compound & space group & system & functional & result \\
\hline
cubic perovskite lanthanum aluminum oxide & - & -3% [111] uniaxial strain & PBEsol & total energy per atom referenced to zero strain 12.32 meV atom⁻¹; applied uniaxial stress (σ > 0 for tension) -12.15 GPa \\
cubic cesium lead trichloride & Pm$\bar{3}$m & (001) in-plane biaxial strain of +0.8% & SevenNet-0 (machine-learned potential) & total energy per atom referenced to zero strain 0.811 meV atom⁻¹; average in-plane normal stress (+ tensile, − compressive) 0.428 GPa \\
WMoS$_{4}$ & P$\bar{6}$m2 & +1% [0001] uniaxial strain & rev-vdW-DF2 & total energy per atom referenced to zero strain 0.128 meV atom⁻¹; applied uniaxial stress (σ > 0 for tension) 0.472 GPa \\
PtSSe & - & freestanding sheet, isotropic in-plane strain of +4.8% & PBEsol & total energy per atom referenced to zero strain 52.57 meV atom⁻¹; mean in-plane 2D stress (positive = tensile) 4.336 N/m \\
Mg2ZnO3 & P-3m1 & +2% uniaxial strain along [0001] & SevenNet-0 (machine-learned potential) & total energy per atom referenced to zero strain 2.913 meV atom⁻¹; applied uniaxial stress (σ > 0 for tension) 4.828 GPa \\
tetragonal platinum monosulfide & - & (100) in-plane biaxial strain of +1.5% & PBEsol & total energy per atom referenced to zero strain 7.562 meV atom⁻¹; average in-plane normal stress (+ tensile, − compressive) 4.379 GPa \\
GaAlNP & P3m1 & (0001) in-plane biaxial strain of +1.6% & LDA & total energy per atom referenced to zero strain 5.754 meV atom⁻¹; average in-plane normal stress (+ tensile, − compressive) 3.752 GPa \\
HfZrO4 & Pc & -1% biaxial strain in the (100) plane & LDA & total energy per atom referenced to zero strain 3.001 meV atom⁻¹; average in-plane normal stress (+ tensile, − compressive) -4.058 GPa \\